Calculated properties

ordered ZrSi$_{0.5}$Ge$_{0.5}$O$_{4}$ in #119, -1% isotropic strain within the (110) plane / DFT (PBEsol) / mean atomic volume 11.2 Å3/atom
ordered Bi$_{2}$S$_{2.5}$Te$_{0.5}$ in #12 / r2SCAN+SOC / formation energy -0.19 eV atom⁻¹
Mg2SeTe in R-3m, at 2 GPa / HSE06 hybrid DFT / computed energy band gap 1.16 eV
Ni$_{2}$CuIn in #123 / DFT-LDA / D(E) averaged from about 0.2 eV below to about 0.2 eV above E$_{F}$ 0.340 states/eV per atom / average v$_{F}$ 4.443 10⁵ m/s
ZnMnO3 in R-3 / DSH / computed energy band gap 3.67 eV
In$_{5}$N$_{2}$P$_{2}$Sb in #160 / DFT (PBEsol) / frequency of the lowest Γ-point optical mode (negative values denote imaginary frequencies) 22.15 cm⁻¹
KTlS in #11 / DFT (PBEsol) / mean atomic volume 30.6 Å3/atom
ordered Mg$_{0.25}$Cd$_{0.5}$Hg$_{0.25}$Te in #38 / PET-OMat-S+D3(BJ) (machine-learned potential) / bulk elastic modulus 38 GPa
GeBi$_{4}$Te$_{7}$ in #164 / HSE06 hybrid DFT / computed energy band gap 0.95 eV; vs lab value: band gap = 0.21 eV (electrical resistivity)
ScCu2Ga4 in R-3m, on the lattice of ScIr2Ga4 / HSE12s / computed energy band gap 0.00 eV
Na$_{3}$HF$_{2}$ in #164 / LAK (remark: doubtful: it includes the strain energy of another functional's geometry) / formation energy -2.15 eV atom⁻¹
CsAg2Cl2I in P21/m / MACE-MPA-0 (machine-learned potential) / mean atomic volume 36.1 Å3/atom